DFT results

HSE06 hybrid DFT predicts that NbS4Te2W2 (Cm) has a calculated band gap of 0.00 eV.
r2SCAN meta-GGA predicts that a (010) film of Nb3Ru (about 9 Å thick ({110} on the underlying cubic axes), with V for the outermost Nb) has a calculated band gap of 0.00 eV.